Calculated properties

P substituting for Se (next to 4 Hg) in Hg2ZnSe3 (P3m1) (1 in 12) was studied in r2SCAN, where its substitution energy E_sub equals 1.2 eV.